Simulation summary

La5Ge2Sb (space group Fmmm), In substituting for Ge (site 2 of 2), 1 in 8 / DFT-r2SCAN / lattice parameter along the a axis: 11.90 Å / lattice parameter b: 11.91 Å / cell parameter along the c axis: 13.93 Å / ⟨d_NN⟩ (dopant site, 9-fold coordination): 3.300 Å / volume change per atom: -0.200 %